DFT results

Compound & Symmetry & System & Functional & Result \\
\hline
alpha-MoSi2 & I4/mmm & - & HSE06 & theoretical band gap 0.00 eV \\
ordered Sb$_{2}$Te$_{0.5}$Se$_{2.5}$ & P2$_{1}$/m & - & r2SCAN+rVV10 & volume 28.6 Å³/atom \\
ZnCa$_{2}$Sb$_{2}$O$_{8}$ & C2/m & - & r2SCAN+rVV10 & bulk modulus 120 GPa \\
RhP$_{2}$ (rhodium diphosphide) & Pbca & carriers: holes, per-atom: 0.1 & r2SCAN & superconducting temperature with 0.1 holes per atom in r2SCAN 3.8 K; superconducting temperature by anisotropic theory with 0.1 holes per atom in r2SCAN 3.9 K; electron-phonon coupling λ with 0.1 holes per atom in r2SCAN 0.52; logarithmic mean energy of the phonons that couple with 0.1 holes per atom in r2SCAN 26.0 meV \\
GaInTlI$_{3}$ & P2$_{1}$/m & start: r²SCAN & GW (G0W0@r2SCAN) & theoretical band gap 2.62 eV \\
TaCsI$_{6}$ & C2/c & - & HSE06 & theoretical band gap 1.65 eV \\
Bi$_{2}$CaNa$_{4}$ & P2$_{1}$/m & (001) slab & r2SCAN+rVV10 & ionization energy 2.73 eV \\
hexagonal Al2ZnB6 & P6/mmm & - & r2SCAN+rVV10 & net magnetic moment 0.00 μB/atom \\
MgZnTiGeN4 & I-4 & - & r2SCAN & shear modulus 75 GPa; Young's modulus 196 GPa \\
Cu$_{2}$Sr$_{2}$O$_{5}$ & Pnma & - & r2SCAN+U & volume 14.6 Å³/atom \\
HfScN$_{2}$ & R$\bar{3}$m & - & Eliashberg theory (on r2SCAN's linear response, with PBEsol's spin-orbit correction) & Sommerfeld coefficient γ in r2SCAN, with any correction for spin-orbit coupling 2.95 mJ/(mol K²); superconducting temperature by anisotropic Eliashberg theory in r2SCAN, with any correction for spin-orbit coupling 1.5 K; electron-phonon coupling λ 0.44; superconducting temperature by isotropic Eliashberg theory 1.3 K; London penetration depth without defects in r2SCAN, with any correction for spin-orbit coupling 35 nm; coherence length without defects in r2SCAN, with any correction for spin-orbit coupling 689 nm \\
patrónite (vanadium tetrasulfide) & - & - & time-dependent r2SCAN & main peak of electron energy loss by TDDFT 21.5 eV \\